Calculated properties

Compound; System; Functional; Remark; Result
Si(100)-(2×1) passivated with one F per dimer atom (two per dimer); etch step (*Si)2(*SiF)Si• + C2F6(g) → (*Si)2(*SiF)SiF + CF3(CF2)(g) (the dangling bond taking F from C2F6), lateral cell area of 1.18 nm²; rev-vdW-DF2//r2SCAN+rVV10; "r2SCAN+rVV10 missed its lab check on barriers; its electronic state is in doubt; semilocal DFT tends to lower or remove radicals' barriers"; "forward activation barrier starting from the adsorbed reactant 0.86 eV; ETS relative to the separated reactants 0.63 eV; reverse barrier height referenced to the adsorbed products 1.17 eV; max_(i<j) (Ej − Ei) along the reaction path, including desorption 0.86 eV"
a-SiO2 (4.1 OH/nm²); reaction OH* + iPrOH → OiPr* + H2O (iPrOH = isopropanol), lateral cell area: 1.45 nm²; optB88-vdW//r2SCAN+rVV10; "r2SCAN+rVV10 missed its lab check on barriers; one patch of a glass that a learned potential made; the slab has a lower form"; "ETS − EIS, with the adsorbed state as initial state (IS) 1.55 eV; apparent activation energy relative to the separated reactants 0.32 eV"
β-Si3N4(0001) surface with OH and NH densities of 6.0 and 6.0 nm⁻², respectively; reaction O-H* + HfCpCl3 → O-Hf(C5H5)Cl2* + HCl (HfCpCl3 = trichloro(cyclopentadienyl)hafnium), lateral cell area: 1.50 nm²; r2SCAN+rVV10; "this method missed its lab check on barriers; includes a surface proton's move; the slab has a lower form"; ETS − EIS, with the adsorbed state as initial state (IS) 1.10 eV